cubic yttrium oxide (Ia-3, No. 206), substitutional nickel impurity at the yttrium site (Ni_Y), charge -2, spin 1/2, on the Y site with 6 O at a mean 2.28 Å, about C1 symmetry, nucleus: Y with 6 O at 2.22 to 2.33 Å, 3.24 Å from the atom with the most spin by r²SCAN on HSE06 geometries (remark: hardly checked against measurements for such a metal; the isotropic part lacks core polarization) → ⁸⁹Y isotropic hyperfine coupling constant 3.56 MHz, A_dip(⁸⁹Y) (A∥ = A_iso + 2A_dip) 0.23 MHz